Simulation summary

formula, case, functional, remark, thermodynamic charge-state transition energy (+1/0) measured from the valence band top of 4H-SiC [eV], thermodynamic charge-state transition energy (0/-1) measured from the valence band top of 4H-SiC [eV]
C vacancy with added 3 H near the interface of SiO2 on the polar faces of 4H-SiC, "depth 3.8 Å in the 4H-SiC, SiO₂ on Si-face (0001), interface 1", r2SCAN, one site in one model; the same calculation in HSE06 missed its lab check, 1.58, 2.14